First-principles data

With linear response in r2SCAN, we obtain for Zr₈Tc in R3̄ (spin-orbit: if heavy) a λep of 1.73.